1. C4H10N2O4 (Pccn, #56), (010) plane strained biaxially by +2%, remaining dimensions unchanged: r²SCAN+D3(BJ) conduction-band effective mass 2.81 m₀